First-principles data

r²SCAN+rVV10 predicts that the reaction Si-H* + SiH3(NiPr2) → Si-SiH3* + HNiPr2 (ligand exchange on a hydrogen-ended surface) on Si(111) slab whose topmost Si atoms each carry one H (1.15 nm² surface cell) has a μ_after − μ_before for the surface in this step (per cell, outward component, without any gaseous product) of 0.01 e Å.
PBE0-D3(BJ)/SMD//B3LYP-D4 predicts that the aqueous cleavage of the Ge-Ge bond of Ge(GeH3)3-GeH3 (a cluster model of germanium) by water (3 further explicit waters, in pure water, direct path with no adduct) (remark: this method missed its lab check; in ωB97M-V/SMD it lies below a neighboring minimum, so is no barrier from that side) has a G_rel of the 2nd TS (H transfer, 25 °C, reference: reactants at infinite separation) of 160.0 kJ/mol and a relative Gibbs energy of the third transition state (hydrogen transfer, 25 °C, separated reactants = 0) of 154.3 kJ/mol.
r²SCAN with spin–orbit coupling predicts that Pd2BaAs2 (P4/mmm) (at the r2SCAN equilibrium geometry) has a mean Fermi velocity vF of 8.04 ×10⁵ m/s.
r²SCAN-D4//PBE0-D3(BJ) predicts that the gas-phase reaction TiCl4(SMe2) → TiCl4 + Me2S (remark: not checked against measurements) has a bond-breaking enthalpy at 298 K of 50.1 kJ/mol.
PBEsol gives InP (F-43m) (under (110)[1-10] shear, all other stress components relaxed) a true (Cauchy) shear stress when sheared by 1.4% of 0.29 GPa, a true (Cauchy) shear stress when sheared by 3.5% of 0.73 GPa, a true (Cauchy) shear stress when sheared by 7% of 1.43 GPa, a true (Cauchy) shear stress when sheared by 10.5% of 2.09 GPa, a true (Cauchy) shear stress when sheared by 14% of 2.69 GPa and a true (Cauchy) shear stress when sheared by 17.5% of 3.21 GPa.
transition-state theory on rev-vdW-DF2//r²SCAN+rVV10 gives the reaction [C5H7O2]* + Ru(tmm)(CO)3 → [C5H7O2]Ru(tmm)(CO)2* + CO (Ru(tmm)(CO)3 = tricarbonyl(trimethylenemethane)ruthenium) at a full inhibitor layer of acetylacetone (enol) (bound by Hacac → C5H7O2* + ½ H2; 3.4 per nm²), less one molecule per cell, on bare TiN(100) slab (surface cell area 1.78 nm², p = 10 Pa) (remark: not checked against measurements; a structure isn't fully relaxed; from a constrained structure, not a true saddle; its electronic state is in doubt; with estimated vibrations) an Arrhenius activation energy for reaction from the adsorbed state (250 °C) of 2.59 eV and a log k (base 10, k in s⁻¹) for the surface reaction from the adsorbed state at 250 °C of -13.9.
PBEsol with spin-orbit coupling predicts that an α-In2Se3-type monolayer of Ga2Se3 (at +4% biaxial strain, relaxed from a polar start, fourfold metal below and sixfold above) (remark: not checked against measurements) has an E_VBM − E_vac(top) at 0.38 of the way from Γ to M of -6.268 eV and an EC(Γ) − E_vac,top of -5.532 eV.
DLPNO-CCSD(T)/CBS//B3LYP-D4 plus ωB97M-V/SMD solvation with no outer waters and a literature proton hydration energy predicts that the complexation of [TiOCl2(H2O)3] by Cl⁻ in water that consumes H⁺ and yields [TiCl3(OH)(H2O)2] plus H2O (remark: not checked against measurements, and ωB97M-V/SMD's mean absolute error on binding constants is 8.1 log units; a structure keeps a stray imaginary mode) has a log10 equilibrium constant (25 °C) of -0.5.
PBEsol ΔSCF on r²SCAN geometries gives interstitial Rh in monoclinic HfO2 (P21/c) (charge +1, atom: Hf with 7 O at 2.08 to 2.24 Å and 1 Rh at 2.51 Å, 2.5 Å from the defect) (remark: such values missed their lab check, which had only other elements; the frozen core may make Hf's shifts 10 to 20% too large) an EB(Hf 4f) − EB(Hf 4f, perfect crystal) of -0.02 eV.
LAK gives Au3Rb2 (Immm) (relaxed using the r2SCAN functional, a the shortest axis and c the longest) a specific Sharvin conductance, (111) plane of 0.290 ×10¹⁵ S/m².
HISS predicts that an O vacancy with added NH near the interface of amorphous Al2O3 on amorphous In3GaZn2O8 (0.4 Å into the a-Al2O3 from interface 1) (remark: one site in one model; shallow levels aren't counted) has a stable defect charge from VBM to CBM of amorphous In3GaZn2O8 of 0.00 e.
rev-vdW-DF2 predicts that the band of the symmetric N-H stretch of hydrogen-bonded NH2 bonded to Si (one mode per cell) at the reacting site after the step N-H* + Hf(NEtMe)4 → N-Hf(NEtMe)3* + HNEtMe on α-cristobalite SiO2(101) with a surface NH2 density of 4.9 nm⁻² (1.6 nm² supercell) (remark: one of several forms of this termination; the product may have lower forms) has an average length of the stretching bonds of 1.024 Å.
ωB97M-V//r²SCAN+rVV10 predicts that hydroxylated anatase TiO2(001) (4.7 terminal OH per nm²) with adsorbed SiH2I2 (adsorbed as the whole molecule, 0.78 per square nanometre) (remark: not checked against measurements; the real surface's reconstruction is left out; at best metastable, as a reacted form is lower in r2SCAN+rVV10) has an E_ads (negative for stable adsorption) of -0.62 eV.
LAK on r²SCAN geometries gives an O atom (bonded to 1 In and 3 Zn; 2.71 Å from the defect) at an O vacancy holding two H (charge +2; as one H on metal and a hydroxyl; the missing O was bonded to 2 In and 2 Zn; nearest metals Zn at 1.8 Å, Zn at 2.3 Å, In at 2.5 Å, In at 2.6 Å and Zn at 2.8 Å) in amorphous In-Zn oxide (In:Zn = 1:3) (remark: such values missed their lab check; a learned potential made the glass; the sign means little, as η is near 1) a C_Q (e²qQ/h) of ¹⁷O of 2.22 MHz.
ωB97X-D3(BJ) gives gaseous Mn(MeCp)⁺ (sextet, cation of: (methylcyclopentadienyl)manganese) a vibrational zero-point energy of 3.056 eV.
HSE06 on r²SCAN geometries gives an O atom (bonded to 1 In, 1 Ga and 2 Zn; to 1 Ga and 2 Zn without the defect; 3.64 Å from the defect) at an O vacancy (charge 0; the missing O was bonded to 2 In and 2 Zn; nearest metals In at 1.6 Å, In at 1.9 Å, Zn at 2.4 Å, Zn at 3.1 Å and Ga at 3.6 Å) in amorphous InGaZnO4 of low density (5.53 g/cm³) (remark: such values missed their lab check; a learned potential made the glass; the sign means little, as η is near 1) a C_Q (e²qQ/h) of ¹⁷O of -3.58 MHz.